When PdCs2H4 (P42/mnm) is calculated with r²SCAN, the atomic volume is 24.5 Å³/atom.

When AlRh3Y2 (R-3m) is calculated with GGA-PBEsol, the ΔH_f is -0.89 eV/atom.

We ran r²SCAN on In2AuAg (Amm2) (remark: doubtful) and found that its average Fermi velocity is 11.71 10⁵ m/s.

When ordered AlAs0.4Sb0.6 (R-3m) is calculated with LAK, the theoretical E_g is 0.00 eV.